First-principles data

Compound  System  Theory  Remark  Result
Cl dopant at the O site of amorphous Ga-Zn-O with cation ratio Ga:Zn = 2:1  O site, originally CN = 3 with r(O–Ga) = 1.82, 1.84 Å and r(O–Zn) = 1.95 Å, E_C − E_F = 0, w.r.t. ½Cl2 and ½O2  HISS  a learned potential made the glass; not checked against measurements; one site in one model; includes a lasting rearrangement of the glass  charged-state formation energy (q = +1) 3.43 eV; charged-state formation energy (q = -1) 3.86 eV
SiH3⁺ + SiH2(NiPr2) + 2e⁻ fragmentation channel of gas-phase Si2H5(NiPr2) under electron impact  parent molecule: (diisopropylamino)disilane  CCSD(T)//ωB97X-D3(BJ)  not checked against measurements  thermochemical reaction threshold ΔE(0 K) 11.23 eV
reaction Ni(CH2CHCH2)2(g) + SiH3N(CH3)2(g) → NiSi(s) + 2 CH3CHCH2(g) + HN(CH3)2(g)  -  CCSD(T) with measured sublimation enthalpies and rev-vdW-DF2's formation energy of the solid  -  reaction enthalpy at 298 K -2.35 eV
m-hafnium oxide  Hf self-interstitial, spin magnetic moments of 1 and 0 μB in charge states +1 and 0, respectively, metastable in charge state 0  HISS  the host also self-traps holes; such values missed their lab check  emission linewidth at 0 K for hole capture by the 0 charge state 0.47 eV